Simulation summary

At the HISS level, tetragonal Nb5Fe [P4/mmm] (+0.8% biaxial strain in the (001) plane) shows a density of states within about 0.2 eV of the Fermi level of 0.745 states/eV per atom, a spin polarisation near the Fermi level of 11.94 %, a largest spin moment on one atom of 2.904 μB, an energy relative to the unstrained cell of 1.671 meV/atom and a mean in-plane stress, positive in tension of 1.804 GPa.

At the LDA+U level, Sm2Rh6BC [Fm-3m] shows a density of states within about 0.2 eV of the Fermi level of 2.194 states/eV per atom, a spin polarisation near the Fermi level of 73.66 % and a largest spin moment on one atom of 5.199 μB.

According to DFT (r2SCAN), rhombohedral BaAlCu2 [R3m] has a density of states within about 0.2 eV of the Fermi level of 0.646 states/eV per atom, a mean Fermi velocity of 4.737 10⁵ m/s, a Drude plasma energy (mean over directions) of 4.928 eV, a Drude plasma energy (in the basal plane) of 5.810 eV, a Drude plasma energy (along c) of 2.314 eV and a resistivity times mean free path, ρλ (mean over directions) of 13.77 10⁻¹⁶ Ω m².

At the DFT (r2SCAN) level, tetragonal TiNbWAl [P4mm] shows a density of states within about 0.2 eV of the Fermi level of 0.530 states/eV per atom and a mean Fermi velocity of 2.757 10⁵ m/s.

According to mBEEF, tetragonal Ru3Pt2Ni [P4/mmm] (+1.5% biaxial strain in the (100) plane, other dimensions held) has a density of states within about 0.2 eV of the Fermi level of 1.159 states/eV per atom, an energy relative to the unstrained cell of 12.20 meV/atom and a mean in-plane stress, positive in tension of 9.544 GPa.

At the r²SCAN+SOC level, hexagonal ordered Mg2PtIn0.5Al0.5 [P-6m2] shows a density of states within about 0.2 eV of the Fermi level of 0.301 states/eV per atom.

According to LDA (VWN), tetragonal ZrTa2Mo [P4/mmm] has a density of states within about 0.2 eV of the Fermi level of 1.229 states/eV per atom and a mean Fermi velocity of 3.871 10⁵ m/s.

At the hybrid DFT (HSE06) level, trigonal ordered ScCuGe0.5Sn0.5 [P3m1] shows a density of states within about 0.2 eV of the Fermi level of 0.122 states/eV per atom.